Calculations on La₃Cu₄Ag₂ (#12) with r2SCAN yield a real part of the relative permittivity at 633 nm of -11 and an imaginary part of the relative permittivity at 633 nm of 7.1.